Computed values

| compound | symmetry | functional | result |
|---|---|---|---|
| Al2AsGaP2 | I-4m2 | DFT (r2SCAN) | volume 21 Å³ per atom |
| CaMg2Sb2 | P-3m1 | WC | calculated smallest direct gap 1.392 eV |